compound & symmetry & case & theory & remark & result \\
\hline
Sc$_{2}$InAlC & #123 & Sn dopant on an In site, substitution level 1/6 & r²SCAN+SOC & - & DOS near E$_{F}$ (about ±0.4 eV) 0.296 states/eV per atom \\
Ca$_{4}$Mg$_{5}$Sc & #123 & - & DFT-LDA & - & DOS near E$_{F}$ (about ±0.2 eV) 0.979 states/eV per atom \\
In6AlP3As4 & Cm & - & DFT (PBEsol) & - & cell length a 6.669 Å; b-axis length 3.874 Å; length of lattice vector c 22.80 Å \\
YPt2Ge & Pnma & (001) surface, 8.3 Å film & r²SCAN+SOC & - & electron work function 3.71 eV \\
Mg$_{3}$S$_{2}$Se & #71 & (100) surface, 3.7 Å thick & DFT (r2SCAN) & - & valence band maximum below the vacuum level 5.70 eV \\
IrRu3O8 & Immm & - & DFT (r2SCAN) & - & DOS near E$_{F}$ (about ±0.4 eV) 0.482 states/eV per atom; arithmetic mean of the Voigt and Reuss shear moduli 107.9 GPa; E$_{VRH}$ 288.0 GPa; alloy formation enthalpy from the P42/mnm parent compounds RuO$_{2}$ and IrO$_{2}$ -11.39 meV per atom; ν (Hill average) 0.334; longitudinal sound velocity v$_{l}$ (polycrystalline) 7.245 km s⁻¹ \\
Zr$_{5}$Ag & #123 & neutral H interstitial, 24-atom cell, Ag-rich growth conditions & PET-MAD-S 1.6 (machine-learned potential) & - & formation energy -0.80 eV \\
Ti$_{2}$Zr$_{2}$MoC$_{5}$ & #160 & Lu dopant on a Zr site (site 1 of 2), substitution level 1/8 & DFT (PBEsol) & - & DOS near E$_{F}$ (about ±0.4 eV) 0.259 states/eV per atom \\
WNi$_{2}$ & - & (110)-oriented slab, approx. thickness: 11 Å, orientation: {111} (parent cubic basis), substitution: Pd for outermost Ni & SOGGA & - & electron work function 5.27 eV \\
BaNiSi & #129 & - & DFT (PBEsol) & - & calculated band gap E$_{g}$ 0.00 eV \\
Ti$_{2}$Ni$_{3}$Cu & #164 & neutral Ni on the Ti site, 36-atom simulation cell, with respect to the elemental phases & AM05 & doubtful: it includes the strain energy of another functional's geometry & formation energy 0.17 eV \\
TiCrAlC & #187 & (11$\bar{2}$0) surface, 7.3 Å thick & hybrid DFT (HSE06) & - & calculated band gap E$_{g}$ 0.00 eV \\
beta-lutetium pyrosilicate & - & S dopant on an O site (site 3 of 3), substitution level 1/28 & MS1 & doubtful: it includes the strain energy of another functional's geometry & energy of substitution 4.15 eV \\
Sr$_{2}$Pd$_{4}$PAs$_{3}$ & #115 & - & DFT (r2SCAN) & - & cell length a 4.421 Å; length of lattice vector c 10.01 Å \\
SrAs & #71 & neutral missing As atom, 32-atom cell, Sr-rich growth conditions & DFT (r2SCAN) & - & formation energy -0.47 eV \\
Sr2Zr2Sb2OF2 & I4/mmm & neutral Sr vacancy, 36-atom cell & r²SCAN+SOC & - & DOS near E$_{F}$ (about ±0.4 eV) 0.281 states/eV per atom \\
Au$_{3}$Cu$_{12}$Zn$_{10}$Ag$_{2}$ & #5 & far configuration & hybrid DFT (HSE06) & doubtful & DOS near E$_{F}$ (about ±0.4 eV) 0.255 states/eV per atom \\
UCo2Ge2 & I4/mmm & - & DFT-LDA & - & DOS near E$_{F}$ (about ±0.4 eV) 1.826 states/eV per atom; spin polarization ratio near the Fermi energy 52.64 %; maximum local spin moment 1.441 μ_B \\
Pd$_{2}$NiAu$_{3}$Sn$_{6}$ & #12 & - & DFT (PBEsol) & - & volume 20.3 Å³/atom \\
AuO & #88 & - & r²SCAN+SOC & - & calculated E$_{g}$^dir 0.749 eV \\
Zr4HfTaMo2C8 & C2/m & - & DFT (PBEsol) & - & volume 11.7 Å³/atom \\
InGaAlP$_{3}$ & #9 & (010) surface, 17.8 Å thick & DFT (PBEsol) & - & EA 4.20 eV \\
SrYPt$_{2}$P$_{2}$ & #164 & neutral missing Y atom, cell size N$_{atoms}$ = 24 & vdW-DF-cx & - & DOS near E$_{F}$ (about ±0.4 eV) 0.544 states/eV per atom \\
Mn$_{3}$FeB$_{2}$C$_{2}$ & #6 & - & DFT (PBEsol) & - & volume 7.7 Å³/atom \\
Ti$_{3}$SiO & #63 & (110) surface, 9.0 Å thick & hybrid DFT (HSE06) & - & DOS near E$_{F}$ (about ±0.2 eV) 0.443 states/eV per atom \\
Cu$_{2}$InAlTe$_{4}$ & #82 & (100) surface, 9.1 Å thick & r²SCAN+D4 & - & EA 3.80 eV \\
Be4SeTe3 & P-4m2 & P substituting for Te (site 1 of 2), 1 in 24 & MACE-MPA-0 (machine-learned potential) & - & energy of substitution 0.33 eV \\
YHfNi$_{2}$Al$_{4}$ & #38 & - & DFT (PBEsol) & - & DOS near E$_{F}$ (about ±0.2 eV) 0.290 states/eV per atom; arithmetic mean of the Voigt and Reuss shear moduli 75.85 GPa; E$_{VRH}$ 188.2 GPa; ν (Hill average) 0.241; longitudinal sound velocity v$_{l}$ (polycrystalline) 5.918 km s⁻¹; transverse sound velocity v$_{t}$ of the polycrystalline aggregate 3.458 km s⁻¹ \\
VMo3 & Immm & (010) surface, 4.4 Å film & N12 & doubtful: it includes the strain energy of another functional's geometry & surface formation energy 3.03 J m⁻² \\
La$_{3}$Cu$_{4}$P$_{4}$O$_{2}$ & #139 & - & N12 & - & DOS near E$_{F}$ (about ±0.4 eV) 0.292 states/eV per atom \\
ordered W$_{0.5}$Mo$_{0.5}$Pt$_{2}$ & #123 & - & DFT (PBEsol) & - & DOS near E$_{F}$ (about ±0.2 eV) 0.656 states/eV per atom; arithmetic mean of the Voigt and Reuss shear moduli 128.8 GPa; E$_{VRH}$ 336.5 GPa; single-crystal elastic constant C11 532.1 GPa; single-crystal elastic constant C12 121.4 GPa; single-crystal elastic constant C13 211.6 GPa \\
SnGeBi2Te5 & R3m & neutral Ge vacancy, 36-atom cell, from the pure elements & rVV10 & - & formation energy 1.49 eV \\